DFT results

[DFT (PBE)] Sr2CrReO6 (Fm-3m) (remark: doubtful): formation energy = -2.3 eV/atom